Calculations on a (11-20) film of Ni1 Sn1 (ca. 14 Å thick, outermost tin exchanged for aluminum) with HSE06 yield a work function of 4.0 eV.
With rev-vdW-DF2, we obtain for the (100) surface of CaAu2GaAl (P4/nmm) (6.5 Å film) (remark: doubtful: it includes the strain energy of another functional's geometry) a surface energy of 1.1 J/m2.
Calculations on Ag incorporated on the Ni sublattice in As1 Bi1 Ni1 O5 (P-1) (sublattice concentration 1/4) with r²SCAN yield a net spin moment of the cell of 7 μB and a largest spin moment on one atom of 1.706 μB.
With HSE06+D3(BJ), we obtain for a sheet of S4 Ta1 W1 (Pmmn) (2-layer stack) a work function of 6.1 eV.
Calculations on the (100) surface plane of Fe2 Np1 Si2 (I4/mmm) (3.9 Å thick film) with N12 yield a work function of 4.2 eV.
Calculations on a neutral F self-interstitial in Au1 F6 Rb1 (R-3) (supercell of 24 atoms) with PBEsol yield a net spin moment of the cell of 1 μB and a largest spin moment on one atom of 0.502 μB.
Calculations on the (11-20) surface plane of In1 Se3 Y1 (R3c) (10.6 Å thick film) with vdW-DF-C09 yield an ionization energy of 5.8 eV.
With PBEsol, we obtain for Pb incorporated on the Al sublattice (12-fold site) in Al5 Ca1 Rh1 (P4/mmm) (sublattice concentration 1/20) a substitution energy of 0.1 eV.
With LDA, we obtain for Ba3CaMg4Bi8 (I4mm) (remark: doubtful: it includes the strain energy of another functional's geometry) a formation energy of -0.7 eV/atom.
With WC, we obtain for the (010) surface plane of Ba1 Mg2 S3 (Immm) (10.3 Å thick film) an electron affinity of 2.6 eV.
Calculations on La2 Rh9 Sr1 (R-3m) with HSE06 yield a density of states within about 0.4 eV of the Fermi level of 0.666 states/eV per atom.
With PBEsol, we obtain for Mg incorporated on the Ti sublattice (site 1 of 2) in Sn1 Ti3 (I4/mmm) (sublattice concentration 1/27) a substitution energy of 0.3 eV.
With r²SCAN, we obtain for Ge incorporated on the Al sublattice (site 4 of 6) in Al12 Co7 (P-1) (sublattice concentration 1/24) a lattice constant a of 4.664 Å, a lattice constant b of 6.292 Å, a lattice constant c of 8.636 Å, a mean distance from the doped site to its 5 nearest neighbours of 2.412 Å and a change in volume per atom of 0.003 %.
Calculations on the (100) surface plane of C1 Ge3 Sn2 (Imm2) (7.8 Å thick film) with r²SCAN yield an ionization energy of 4.6 eV.
Calculations on the (110) surface plane of Br1 F3 Pd1 Rb2 (Amm2) (3.6 Å thick film) with r²SCAN (remark: doubtful: the cells may differ in a second way, such as a distortion that only some of them made, so their differences needn't come from the stated change) yield an ionization energy of 5.3 eV.
Calculations on La8P4SeS2 (C2/m) with BEEF-vdW yield a formation energy of -1.7 eV/atom.
With HSE12, we obtain for Ni5 Sn1 (R32) (remark: doubtful: the cells may be in different spin or electronic states, so their differences needn't come from the stated change) a density of states within about 0.4 eV of the Fermi level of 0.283 states/eV per atom, a spin polarisation near the Fermi level of -18.00 % and a largest spin moment on one atom of 0.957 μB.
With r2SCAN+SOC, we obtain for the (110) surface plane of Ru2 V1 Zn1 (Fm-3m) (6.3 Å thick film) a density of states within about 0.2 eV of the Fermi level of 0.675 states/eV per atom.
Calculations on Cu1 In4 (C2/m) with r2SCAN+rVV10 yield a density of states within about 0.4 eV of the Fermi level of 0.370 states/eV per atom.
With rVV10, we obtain for Fe incorporated on the Ti sublattice (site 1 of 2) in Hf2 S10 Ti2 Zr1 (P3m1) (sublattice concentration 1/6) (remark: doubtful: the moment doesn't fit the electron count, so bands are partly filled on this k-mesh) a net spin moment of the cell of 1.875 μB and a largest spin moment on one atom of 1.796 μB.
Calculations on Sb incorporated on the W sublattice (site 2 of 3) in N4 Ta1 W3 (Pmm2) (sublattice concentration 1/12) with r2SCAN+D3(BJ)+SOC yield a density of states within about 0.4 eV of the Fermi level of 0.326 states/eV per atom.
Calculations on Ge6 Hf2 Ta1 (C222) with r2SCAN+SOC yield a calculated band gap of 0.0 eV.
With SevenNet-0+D3(BJ) (machine-learned potential), we obtain for vanadium incorporated on the Zn sublattice in ordered Zn₀.₂₅Cd₀.₇₅Se (P-43m) (sublattice concentration 1/4) a substitution energy of 0.7 eV.
With PBEsol, we obtain for Ac4 Cl16 Cs1 K3 (R-3m) an energy of mixing from KAcCl4 and CsAcCl4 in the Fd-3m structure of -0.341 meV/atom.